Calculated properties

Task: estimate the RPBE//r2SCAN+rVV10 result for the reaction O-AlCl2* + OH → O-AlCl(OH)* + Cl (ligand's substitution by a radical; following O-H* + AlCl3 → O-AlCl2* + HCl; the grafted Al is bonded to one O and one OH of the surface) on low-cristobalite SiO₂(101) carrying 4.9 single (Q³) SiOH groups per 100 Å² (cell area 1.63 nm²) (remark: not checked against measurements; an electron probably moves on adsorption; the surface has already gained unpaired spins).
Answer: reactant E_ad (negative for exothermic adsorption) -0.96 eV

Task: estimate the HSE06-D3(BJ)//r2SCAN+rVV10 result for the etch step (*Si)2(*SiF)SiF + HCl(g) → (*Si)2SiClF + *SiHF (HCl breaking the Si-Si dimer bond) on Si(100)-(2×1), with one F on each dimer atom (1.18 nm² cell) (remark: not checked against measurements).
Answer: initial-state adsorption energy E_ad (negative for binding) -0.19 eV and product energy minus the sum of the isolated reactant energies -1.09 eV

Q: What does rev-vdW-DF2//r2SCAN+rVV10 give for the reaction GeCl2(g) → GeCl2* (addition to dangling bonds; the Ge atom bridges the two sites) at the two atoms of one dimer (bare Ge and bare Ge) on otherwise H-covered Si(001) with a (2×1) reconstruction (2.36 nm² supercell) (remark: not checked against measurements; one of the step's bonds has already formed)?
A: The pre-reaction adsorption energy, negative when bound is -1.05 eV.